DFT results

formula, symmetry, system, functional, remark, result
intermetallic AuCu2Zn, I4/mmm, "(100) face, 3.8 Å slab", r2SCAN, -, γ_surf 1.4 J/m^2
CaHf2Ir2, I4/mmm, "(100) surface, 6.6 Å film", PET-OMat-S (machine-learned potential), -, γ_surf 1.4 J/m^2
La2Ir3NiP4 (lanthanum iridium nickel phosphide), P-4m2, -, r2SCAN, -, lattice parameter a 4.218 Å; c 9.465 Å
U2S3OCl4, R3m, -, HISS+SOC, doubtful: it includes the strain energy of another functional's geometry, mixing enthalpy with respect to R-3m UO2Cl2 and R-3m US2Cl2 9.876 meV per atom
intermetallic Rh8Pd, I4/mmm, "neutral interstitial boron (B_i), 27-atom supercell", PBEsol, -, density of states within about 0.4 eV of the Fermi energy 1.406 states/eV per atom
MnFe2Ge (manganese iron germanide), F-43m, "(110) face, 7.9 Å slab", LDA, -, net magnetization 1.4 Bohr magnetons per atom
NaH4O2I, P-1, "selenium substituting for iodine (Se_I), 1 out of 6", MS0, doubtful: it includes the strain energy of another functional's geometry, ΔE_sub 2.2 eV
AgNO3, P21212, "(001) face, 5.1 Å slab", HSE06, -, E_vac − E_VBM 8.0 eV
Ba3ZrRu2O9 (barium zirconium ruthenium oxide), P63/mmc, -, r2SCAN+D3(BJ)-ATM, -, density of states within about 0.4 eV of the Fermi energy 0.460 states/eV per atom
TiF (titanium fluoride), -, "bromine substituting for fluorine (Br_F) in a sheet, 1 out of 18", r2SCAN, -, workfunction 4.0 eV
SrPt4ZnSb, P-1, "neutral Zn vacancy, 42-atom cell, from the pure elements", HSE06, doubtful: it includes the strain energy of another functional's geometry, defect formation enthalpy ΔH_f 1.4 eV
Hf2Se3, C2/c, "(010) surface, 22.3 Å film", r2SCAN, -, average nearest-neighbour interatomic distance 2.609 Å; geometric slab thickness excluding atomic radii 20.99 Å; shortest interatomic contact 2.469 Å
ordered Mg0.25Cd0.25Zn0.5O, I-4m2, "(100) face, 4.4 Å slab", HSEsol, -, calculated E_gap 2.1 eV
Rh4CoAl5, P4/mmm, "(110) surface, 8.3 Å film", LDA, -, net magnetization 0.0 Bohr magnetons per atom
BeZnGe2As4, I-4, "(100) face, 8.3 Å slab", HISS, -, calculated E_gap 1.1 eV
RbCaVI4Cl2, C2, -, PBEsol, -, net magnetization 0.2 Bohr magnetons per atom
MgCoAs (magnesium cobalt arsenide), Pnma, "(010) face, 7.9 Å slab", PBEsol, -, workfunction 4.3 eV
Ag5Al7, Pm, "neutral C interstitial, 24-atom cell, Al-rich", r2SCAN+D3(BJ), -, defect formation enthalpy ΔH_f 1.2 eV
ordered In0.5Al0.5N, P3m1, "neutral vacant nitrogen site (Va_N) (next to 3 Al and 1 In), 36-atom cell, μ_i = μ_i(pure element)", r2SCAN, -, defect formation enthalpy ΔH_f 4.4 eV
Ti2Au2C (titanium gold carbide), R-3m, "(10-11) face, 5.2 Å slab", r2SCAN, -, workfunction 3.9 eV
intermetallic CaPdCuGa2, I-4m2, "(100) face, 4.2 Å slab", HISS, -, workfunction 3.8 eV
Ba2SrB2O6, C2/m, "neutral vacant boron site (Va_B), 33-atom supercell", PBEsol, -, total spin moment per cell 3 Bohr magnetons; max. atomic spin moment m_s 0.972 Bohr magnetons
Ni3Si (nickel silicide), Pm-3m, "magnesium substituting for silicon (Mg_Si), 1 out of 8", PBEsol, -, density of states within about 0.4 eV of the Fermi energy 0.780 states/eV per atom
skippenite (Bi2Se2Te), -, "ruthenium substituting for bismuth (Ru_Bi), 1 out of 14", BEEF-vdW, doubtful: it includes the strain energy of another functional's geometry, ΔE_sub 1.5 eV
Y8SiTe3Se3, R-3m, "neutral native silicon interstitial (Si_i), 30-atom cell, μ_i = μ_i(pure element)", PBEsol, -, defect formation enthalpy ΔH_f -2.4 eV
HfZn3Al2Ga, C2/m, -, LDA, -, density of states within about 0.4 eV of the Fermi energy 0.321 states/eV per atom
Mg6Ti11BiO30, P1, -, HSE06, -, calculated widest band gap in the vicinity of the Fermi level 1.625 eV; calculated HOMO-LUMO energy gap ΔE_HL 1.131 eV; max. atomic spin moment m_s 0.163 Bohr magnetons
TiTe (titanium telluride), I41md, "neutral interstitial carbon (C_i), supercell of 36 atoms, under titanium-rich conditions", HSE06, doubtful: it includes the strain energy of another functional's geometry, defect formation enthalpy ΔH_f 1.9 eV
intermetallic Ni2Sn, P63/mmc, "(11-20) face, 8.5 Å slab", HISS, -, calculated E_gap 0.0 eV
ordered W0.5Mo0.5STe, P2/m, "nanosheet, thickness of 2 layers", SCAN+rVV10, -, E_vac − E_VBM 6.0 eV
intermetallic FeIr2Rh, I4/mmm, -, HSE03, -, calculated E_gap 0.0 eV
La5Co2Te (lanthanum cobalt telluride), Fmmm, "selenium substituting for tellurium (Se_Te), 1 out of 4", LDA, doubtful: it includes the strain energy of another functional's geometry, ΔE_sub -0.4 eV